Calculated properties

Within r²SCAN shifted to the HSE06 gap, Ba2H3I (P-3m1) is found to have a n(E ⊥ c) at 589 nm of 2.12 and a refractive index n in the crystallographic c direction at λ = 589 nm of 2.08.
Within r²SCAN+rVV10 shifted to the HSE06 gap, YInSe3 (R3m) is found to have a n(E ⊥ c) at 589 nm of 2.83 and a refractive index n in the crystallographic c direction at λ = 589 nm of 3.03.
Sr2UPuO6 (P21/c) was studied in r²SCAN+U shifted to the HSE06 gap, where its n (λ = 589 nm, E at 49° to a) equals 2.20, its real part of the refractive index for E ∥ b at 589 nm equals 2.21 and its principal index of refraction at λ = 589 nm with vibration direction 14° from c equals 2.25.
Within r²SCAN+rVV10 shifted to the HSE06 gap, K2TlInBr6 (R3) is found to have a n(E ⊥ c) at 589 nm of 1.97 and a refractive index n in the crystallographic c direction at λ = 589 nm of 1.94.
Sc2S3 (R-3c) was studied in r²SCAN shifted to the HSE06 gap, where its n(E ⊥ c) at 589 nm equals 2.86 and its refractive index n in the crystallographic c direction at λ = 589 nm equals 2.87.
Within r²SCAN+rVV10 shifted to the HSE06 gap, Cs4AgAuP2 (C2/m) is found to have a real part of the refractive index for E ∥ b at 589 nm of 2.56, a n (λ = 589 nm, E at 16° to a) of 3.24 and a principal index of refraction at λ = 589 nm with vibration direction 17° from c of 3.79.
Within r²SCAN shifted to the HSE06 gap, tetragonal YNbO4 is found to have a n(E ⊥ c) at 589 nm of 2.15 and a refractive index n in the crystallographic c direction at λ = 589 nm of 2.07.
UP2O6F2 (P-3m1) was studied in r²SCAN+rVV10 shifted to the HSE06 gap, where its n(E ⊥ c) at 589 nm equals 1.67 and its refractive index n in the crystallographic c direction at λ = 589 nm equals 1.59.
Na2MgHfTe4 (P2/m) was studied in r²SCAN shifted to the HSE06 gap + SOC, where its principal index of refraction at λ = 589 nm with vibration direction 33° from c equals 3.09, its real part of the refractive index for E ∥ b at 589 nm equals 3.81 and its n (λ = 589 nm, E at 15° to a) equals 4.03.
Sr2In2O5 (C2/m) was studied in r²SCAN shifted to the HSE06 gap, where its real part of the refractive index for E ∥ b at 589 nm equals 1.97, its principal index of refraction at λ = 589 nm with vibration direction 5° from c equals 1.99 and its refractive index nearly perpendicular to (100) at a wavelength of 589 nm equals 2.00.
Within r²SCAN shifted to the HSE06 gap, PbPaVO5 (C2/c) is found to have a principal index of refraction at λ = 589 nm with vibration direction 32° from c of 2.29, a real part of the refractive index for E ∥ b at 589 nm of 2.38 and a n (λ = 589 nm, E at 56° to a) of 2.46.
Within r²SCAN+rVV10 shifted to the HSE06 gap, Li2IBr·2H2O (Pmm2) is found to have an index of refraction along a at a wavelength of 589 nm of 1.82, a real part of the refractive index for E ∥ b at 589 nm of 1.76 and a refractive index n in the crystallographic c direction at λ = 589 nm of 1.84.